Nitrogen on the oxygen site (NO) in PbFCl-type EuOCl (1 in 8) was studied in DFT-PBEsol, where its ΔE<sub>sub</sub> equals 4.58 eV. Zn substituting for In in Sc4InC2S (space group P-6m2) (1 in 4) was studied in r2SCAN+SOC, where its ΔE<sub>sub</sub> equals 1.13 eV. Europium on the yttrium site (EuY) in barium yttrium fluoride BaYF<sub>5</sub> (space group C2/c, No. 15) (1 in 4) was studied in DFT-PBEsol, where its ΔE<sub>sub</sub> equals 1.98 eV. Sulfur on the phosphorus site (SP) (next to 1 Al and 3 Ga) in Ga<sub>7</sub>AlN<sub>6</sub>P<sub>2</sub> (space group P3m1, No. 156) (1 in 8) was studied in DFT (r2SCAN), where its ΔE<sub>sub</sub> equals -0.45 eV.